MgTa3Fe8 (Cm) | r2SCAN+rVV10 | average DOS within approximately ±0.4 eV of the Fermi level 0.653 states/eV per atom | spin polarization around the Fermi energy 9.44 % | maximum local spin moment 2.449 Bohr magnetons
NbNi4Ag intermetallic (F-43m, #216) | DFT-LDA | average DOS within approximately ±0.4 eV of the Fermi level 0.716 states/eV per atom | Voigt–Reuss–Hill shear modulus 108.7 GPa | Young's modulus (Voigt–Reuss–Hill average) 283.5 GPa | elastic stiffness constant C11 360.8 GPa | elastic stiffness constant C12 181.5 GPa | elastic stiffness constant C44 123.6 GPa
Co3NiP4 (cobalt nickel phosphide) (Pm, #6), Au incorporated on the Co sublattice (Au_Co) (site 1 of 3), 1 in 12 | optB88-vdW | average DOS within approximately ±0.4 eV of the Fermi level 0.565 states/eV per atom
As1 Au1 C2 Ta4 (P-6m2, #187), Si incorporated on the As sublattice (Si_As), 1 in 4 | MS0 | average DOS within approximately ±0.4 eV of the Fermi level 0.353 states/eV per atom
Nb4CuSi (niobium copper silicide) (P4/mcc, #124), Au incorporated on the Cu sublattice (Au_Cu), 1 in 4 | r²SCAN | average DOS within approximately ±0.4 eV of the Fermi level 0.832 states/eV per atom
AgAl4 intermetallic (I4/m, #87), Ni incorporated on the Al sublattice (Ni_Al) (site 1 of 2), 1 in 32 | GGA-PBEsol | average DOS within approximately ±0.4 eV of the Fermi level 0.344 states/eV per atom
Mg3Y3Au2Al intermetallic (P31m, #157), Pb incorporated on the Mg sublattice (Pb_Mg), 1 in 9 | HSE | average DOS within approximately ±0.4 eV of the Fermi level 0.374 states/eV per atom
ZrAl8B18 (C2/m), close pair | r²SCAN | average DOS within approximately ±0.4 eV of the Fermi level 0.127 states/eV per atom | defect–defect interaction energy (negative if attractive) -0.217 eV
Hf3Zr2V3N8 (R3m), O substituting for N (site 5 of 8), 12.5% O | r²SCAN (remark: doubtful) | average DOS within approximately ±0.4 eV of the Fermi level 0.454 states/eV per atom | spin polarization around the Fermi energy 14.33 % | total magnetization of the cell 2.43 Bohr magnetons | maximum local spin moment 1.856 Bohr magnetons
TiAu4 (C2/m), In substituting for Au, 1 in 24 | GGA-PBEsol (remark: doubtful: the average over energy may be far from the value at the Fermi level itself, and can even change the other way) | average DOS within approximately ±0.4 eV of the Fermi level 0.759 states/eV per atom
CaLaPd2As2 (calcium lanthanum palladium arsenide) (P-3m1, #164) | rMS-RPBEl | average DOS within approximately ±0.4 eV of the Fermi level 0.335 states/eV per atom
CaCoNiSi2 (calcium cobalt nickel silicide) (I-4m2, #119), neutral antisite Ni on the Si sublattice (Ni_Si), 25-atom cell | r²SCAN | average DOS within approximately ±0.4 eV of the Fermi level 0.617 states/eV per atom